DFT results

At the vdW-DF level, AuCuZn2Si2 (F222, no. 22) shows a mean atomic volume of 17 Å3/atom.